Computed values

compound, system, method, q_Bader(V) [e], "Hirshfeld atomic spin moment, V [μB]", total spin magnetic moment [μB], shortest V-S distance [Å]
lone vanadium adatom on suspended monolayer 1H-MoS2 with a molybdenum monovacancy, "adsorbed state, relaxed", r2SCAN+rVV10, 1.35, 2.14, 1, 2.20